Computed values

Within r2SCAN-D4//PBE0-D3(BJ), the gas-phase reaction Si(nPr)Cl3 + HF → SiFCl3 + C3H8 is found to have a ΔrH(298 K) of -123.8 kJ mol⁻¹.

Within PBE0-D3(BJ)//ωB97X-D3(BJ), the gas-phase dissociative electron attachment e⁻ + Ir(C5Me5)(C2H4)2 → Ir(C2H4)2 + C5Me5⁻ (remark: not checked against measurements) is found to have a thermodynamic threshold (T = 0 K) of 2.63 eV.

Within transition-state theory on optB88-vdW//r2SCAN+rVV10, SiH4 adsorbed on Si(110) at 1 ML H coverage (one H on every top-layer Si) (1.25 nm² periodic slab, gas held at 10 Pa) (remark: not checked against measurements) is found to have a log10 θeq of the intact molecule at 250 °C, neglecting reactions of -7.9.

Within ωB97M-V//ωB97X-D3(BJ), the dissociative attachment process e + BHI2 → I + BHI⁻ in the gas phase (remark: not checked against measurements) is found to have a thermodynamic threshold (T = 0 K) of 2.29 eV.